Task: estimate the SevenNet-l3i5 (machine-learned potential) result for ZnCd₅SSe₅ in No. 8.
Answer: Hill-averaged shear modulus G_H 15.36 GPa, Hill-averaged Young's modulus 41.62 GPa and ν_H 0.355

Task: estimate the PET-OMat-S (machine-learned potential) result for Cu₄AgRh₃ in No. 156.
Answer: Hill-averaged shear modulus G_H 63.50 GPa, Hill-averaged Young's modulus 168.5 GPa, C11 277.5 GPa, C12 130.1 GPa, C13 99.05 GPa and C33 253.9 GPa

Q: What does SevenNet-0 (machine-learned potential) give for Fe2SeO6 in P42/mnm (remark: not the ground state)?
A: The Hill-averaged shear modulus G_H is 87.40 GPa, the Hill-averaged Young's modulus is 222.6 GPa, the C11 is 216.2 GPa, the C12 is 120.9 GPa, the C13 is 118.2 GPa and the C33 is 360.5 GPa.

Q: What does PET-MAD-S 1.6+D3(BJ) (machine-learned potential) give for Sc₂YF₉ in No. 164?
A: The Hill-averaged shear modulus G_H is 36.81 GPa, the Hill-averaged Young's modulus is 97.13 GPa, the frequency of the highest optical mode at Γ in the computed cell is 643.3 cm-1, the mixing energy relative to ScF₃ and YF₃ in the Pm3̄m structure is 0.966 meV per atom, the ν_H is 0.319 and the aggregate compressional wave velocity V_P is 7.103 km s⁻¹.

Q: What does r2SCAN+D3(BJ) give for HgCdSe₂ in No. 115?
A: The Hill-averaged shear modulus G_H is 13.50 GPa, the Hill-averaged Young's modulus is 37.34 GPa, the mixing energy relative to HgSe and CdSe in the F4̄3m structure is 4.287 meV per atom, the ν_H is 0.383, the aggregate compressional wave velocity V_P is 3.242 km s⁻¹ and the polycrystalline transverse sound velocity is 1.410 km s⁻¹.

Q: What does PET-MAD-S 1.6 (machine-learned potential) give for ZnSnAs₂ (zinc tin diarsenide) in No. 156?
A: The Hill-averaged shear modulus G_H is 30.27 GPa, the Hill-averaged Young's modulus is 76.81 GPa, the C11 is 105.6 GPa, the C12 is 41.56 GPa, the C13 is 22.73 GPa and the C33 is 113.0 GPa.
In experiments on ZnSnAs2 (I-42d), the Young's modulus is 97.7 GPa.

Task: estimate the SevenNet-l3i5 (machine-learned potential) result for Cu₂LiNaO₄ in No. 2.
Answer: Hill-averaged shear modulus G_H 31.33 GPa, Hill-averaged Young's modulus 81.35 GPa, frequency of the highest optical mode at Γ in the computed cell 610.9 cm-1, mixing energy relative to NaCuO₂ and LiCuO₂ in the C2/m structure 20.82 meV per atom, ν_H 0.298 and aggregate compressional wave velocity V_P 5.101 km s⁻¹

Task: estimate the PBE result for GaIn₂N₃ in No. 8.
Answer: Hill-averaged shear modulus G_H 64.85 GPa, Hill-averaged Young's modulus 167.7 GPa, ν_H 0.293, estimated Vickers hardness (empirical correlation) 9.793 GPa, aggregate compressional wave velocity V_P 5.829 km s⁻¹ and polycrystalline transverse sound velocity 3.157 km s⁻¹